When an O atom (neighbours Ga at 1.83 Å (which has 4 O), Ga at 1.86 Å (4 O), Zn at 1.99 Å (4 O)) in amorphous In-Ga-Zn-O (In:Ga:Zn = 1:3:2) (quenched structure 8, no defects, broadening of 1 eV, energy axis shifted so the ZnO peak matches experiment) is calculated with r2SCAN with a full core hole (remark: such values missed their lab check; a learned potential made the glass), the rising-edge energy at 0.25 Mb in the O K-edge absorption spectrum is 532.61 eV, the center of gravity of the O K-edge absorption from 528 to 548 eV is 538.88 eV, the E_peak (O K-edge XAS, peak 1 of 3) is 534.7 eV, the photon energy of O K-edge absorption peak 2 of 3 is 537.3 eV and the O K-edge absorption peak energy (3rd of 3 peaks) is 544.6 eV.
When magnesium cluster containing 2 atoms, supported on rhodium(111) (lowest-energy structure found, unreacted with the surface) is calculated with r2SCAN+rVV10 (remark: this method missed its lab check; the slab's magnetism may be an artefact), the energy per atom to break the cluster up completely into isolated adatoms on the surface is -0.03 eV, the energy required to detach a single atom from the cluster onto the bare surface as an isolated adatom is -0.06 eV, the formation energy per atom relative to the bulk metal is -0.98 eV and the mean adsorption energy per atom relative to free atoms (positive = exothermic) is 2.80 eV.
When a bilayer of WSiGeN4 (N-Ge-N-W-N-Si-N from the bottom) on MoSi2N4 in AbBcBbA CbBaBbC stacking (sites labeled bottom to top, uppercase for anions and lowercase for cations, strained to the same lattice parameter) is calculated with HSE06-D3(BJ) on r2SCAN+rVV10 geometries (remark: not checked against measurements; sensitive to the layer spacing, which this method didn't relax), the E_rel (reference: AbBcBbA BaAcAaB stacking) is 54.82 meV per unit cell.
We ran G0W0@ωB97X-D3(BJ)//ωB97X-D3(BJ) on gaseous Hf(OMe)4(NHMe2) (name: (dimethylamine)tetramethoxohafnium) (remark: not checked against measurements) and found that its IE of occupied level 19, numbered from the top with degenerate levels merged is 28.9 eV and its IE of occupied level 20, numbered from the top with degenerate levels merged is 29.4 eV.
We ran r2SCAN-D4//ωB97X-D3(BJ) on the gas-phase dissociative electron attachment e⁻ + SbMe2(OSiMe3) → SbMe(OSiMe3) + CH3⁻ (remark: not checked against measurements) and found that its 0 K thermochemical limit for the reaction is 2.44 eV.
We ran r2SCAN+rVV10 on r2SCAN geometries on the recoil ejection of Hf from the surface of hydroxylated monoclinic HfO2(-111), with 2.3 terminal OH and 2.3 bridging OH per nm², then modified (OH replaced by Cl: 3.1 per nm²) (kick along the outward normal to the Hf atom, which has 5 Hf-O and 2 Hf-Cl bonds to the surface and lies 1.83 Å below the highest atom, 1.31 nm² cell at 0 K) (remark: not checked against measurements) and found that its energy required to fully detach neutral Hf without re-optimisation of any atomic positions is 24.83 eV.
When an In vacancy near the pseudomorphic In0.5Ga0.5As/InP(001) interface (6.7 Å from the interface 1 plane, in InP, coordinated to 4 P) is calculated with HISS (remark: one site in one model; one charge is only metastable; the defect moves or rebonds away from this site; the same calculation in HSE06 missed its lab check), the thermodynamic charge-state transition energy (+2/+1) from the valence band top of In0.5Ga0.5As is -0.29 eV and the thermodynamic charge-state transition energy (+1/0) from the valence band top of In0.5Ga0.5As is 1.05 eV.
We ran ωB97X-D3(BJ) on an intermediate of the gas-phase ligand exchange WH(O)Cl3 + BH3 → WH2(O)Cl2 + BH2Cl (singlet, with both the old and the new bonds) and found that its entropy change from the isolated reactants at 298 K and 1 bar is -151.6 J/(mol K), its bond length d_W–B of the additional bond between the two reacting species is 2.68 Å, its Mayer bond index of the additional W–B bond joining the two reactants is 0.23 and its Hirshfeld fragment charge (first reactant) is 0.14 e.
When a Cr(i) center in B-Nb2O5 (C2/c) is calculated with DFT-HSE06 (remark: a lower state may be missing; less sure for a partly filled d or f shell; a charge may not be stable; the host's gap is unsure; this method missed its lab check), the (+3/+2) defect level above the top of the valence band is 3.72 eV, the (+3/+2) defect level below the bottom of the conduction band is 0.36 eV, the (+2/+1) defect level above the top of the valence band is 3.79 eV and the (+2/+1) defect level below the bottom of the conduction band is 0.29 eV.
When Al6 cluster adsorbed on clean GaN(10-10) (lowest-energy structure found, unreacted with the surface) is calculated with HSE06+D3(BJ)//r2SCAN+rVV10 (remark: the same calculation in r2SCAN+rVV10 missed its lab check; the intact adatom is only metastable; a larger cell may hold a lower, longer shape; the flat form isn't level), the energy per atom to break the cluster up completely into isolated adatoms on the surface is 0.71 eV.
We ran r2SCAN+rVV10 on an unsupported (10-10) film of hexagonal (P-3m1) La2O3, 4 cation layers thick (indexed using lattice parameters 3.9, 3.9 and 6.1 Å, 2×1 simulation cell, 2 HF per 48 Å² added to each of the two surfaces) (remark: not checked against measurements; sensitive to the arrangement of H; the k-mesh can miss a band edge) and found that its electron affinity from the bulk CBM, averaged over both surfaces is 1.75 eV.
When an O atom (bonded to 2 Ga and 2 Zn; 3.91 Å from the defect) at interstitial H (charge +1; as a hydroxyl; nearest metals Zn at 2.4 Å, Zn at 2.4 Å, Zn at 2.6 Å, Ga at 2.7 Å and Zn at 2.7 Å) in amorphous Ga-Zn-O with Ga:Zn = 1:1 is calculated with LAK on r2SCAN geometries (remark: such values missed their lab check; a learned potential made the glass; includes a lasting rearrangement of the glass), the ¹⁷O NMR quadrupolar coupling parameter C_Q is -2.94 MHz.
We ran r2SCAN with a full core hole on an O atom (neighbours Ga at 1.86 Å (which has 5 O), In at 2.09 Å (5 O), In at 2.10 Å (5 O)) in amorphous In-Ga-O with In:Ga = 1:2 (quenched structure 3, no defects, broadening of 1 eV, energy axis shifted so the ZnO peak matches experiment) (remark: such values missed their lab check; a learned potential made the glass) and found that its rising-edge energy at 0.25 Mb in the O K-edge absorption spectrum is 531.76 eV, its center of gravity of the O K-edge absorption from 528 to 548 eV is 538.66 eV, its E_peak (O K-edge XAS, peak 1 of 4) is 533.3 eV, its photon energy of O K-edge absorption peak 2 of 4 is 535.3 eV, its O K-edge absorption peak energy (3rd of 4 peaks) is 538.2 eV and its O K-edge NEXAFS peak position (4th of 4) is 546.4 eV.
We ran DD-r2SCAN on an In(Zn)-V(Zn) pair in zincite (ZnO) (spin-polarized, total moment 1 μB at charge state 0 and 0 μB at charge state -1) (remark: such values missed their lab check) and found that its E_rel (q = 0, from the q = -1 geometry) is 0.76 eV, its dimensionless Huang–Rhys coupling constant S for the defect relaxing in charge state 0 from its charge -1 geometry is 23, its 1D effective phonon energy ħΩ, charge 0, 0/-1 CCD is 27 meV, its E_rel (q = -1, from the q = 0 geometry) is 0.98 eV, its dimensionless Huang–Rhys coupling constant S for the defect relaxing in charge state -1 from its charge 0 geometry is 26 and its 1D effective phonon energy ħΩ, charge -1, 0/-1 CCD is 33 meV.
We ran harmonic transition-state theory on rev-vdW-DF2 on SiI3CH2CHCH2* → CH2CHCH2* + SiI3* on Co/Si-terminated CoSi2(110) (remark: this method missed its lab check on barriers) and found that its log10 of the forward rate constant in s⁻¹ at 200 °C is 1.9, its log10 of the forward rate constant in s⁻¹ at 300 °C is 4.0, its log10 of the forward rate constant in s⁻¹ at 400 °C is 5.5, its 300 °C reverse rate constant per site at unit coverages, log10(k/s⁻¹) is -4.6 and its log10 of the reactive uptake coefficient per gas-surface collision at T = 300 °C is -1.6.
When an O atom (bonded to 1 Ga and 2 Zn; 3.16 Å from the defect) at an O vacancy (charge +2; the missing O was bonded to 2 In and 2 Zn; nearest metals Zn at 2.2 Å, Zn at 2.2 Å, Ga at 2.7 Å, In at 2.8 Å and In at 2.9 Å) in amorphous In-Ga-Zn oxide (In:Ga:Zn = 1:1:4) is calculated with LAK on r2SCAN geometries (remark: such values missed their lab check; a learned potential made the glass), the ¹⁷O NMR quadrupolar coupling parameter C_Q is 4.87 MHz.